Calculated properties

magnesium lanthanum yttrium oxide (MgLaYO4) in I4mm / WC (remark: doubtful) / directional harmonic mean hole mass ⟨1/m_h*⟩⁻¹: 1.534 m₀
Bi3SbTe6, sheet, -1.2% biaxial strain in its plane / PBEsol / VBM depth below vacuum: 5.14 eV
TiGeSi2N4O2 in P1, uniaxial strain ε = +2% along [010] / PBE (remark: doubtful) / m_e*: 1.53 m₀
C5SiN8 in R-3m / PET-OMat-S (machine-learned potential) / enthalpy of formation: 0.95 eV/atom